RPBE//rev-vdW-DF2 run on the reaction MoF6(g) + 6 Al(CH3)3(g) → Mo(s) + 6 Al(CH3)2F(g) + 3 C2H6(g) (remark: this method missed its lab check, putting depositions too far uphill) finished: ΔE_elec of reaction = -8.79 eV, free energy change of the reaction at 200 °C, 1 bar of each gas = -9.57 eV, free energy change of the reaction at 300 °C, 1 bar of each gas = -9.78 eV, free energy change of the reaction at 400 °C, 1 bar of each gas = -9.98 eV